DFT results

crystal; space group; theory; remark; energy of formation [eV per atom]; experiment
HfIr2In; I4/mmm; MS-PBEl; doubtful: it includes the strain energy of another functional's geometry; -0.65; -
Ni2B; Fm-3m; r²SCAN+rVV10; -; -0.25; Ni2B (tetragonal, I4/mcm): formation enthalpy -63.8 kJ/mol (298 K)
TaW3Se6Te2; Pmm2; rVV10; -; -0.38; -
Pb4SnSe2Te3; Cm; HSE06 hybrid DFT; -; -0.47; -
Sr2AsCl; R-3m; PET-OMat-S (machine-learned potential); -; -1.75; -
FeNiZn2; P4/mmm; HSE06 hybrid DFT; doubtful: it includes the strain energy of another functional's geometry; -0.10; -
Mg4Rh3Cu; I4/mmm; DFT (PBEsol); -; -0.35; -
Ru4Pd4SbAs3; P-43m; MS-B86bl; -; -0.18; -